TlGaSeTe in Pm, monoclinic | DFT-PBEsol | energy difference ΔE with respect to the Fmmm ordered configuration 0.025 meV per atom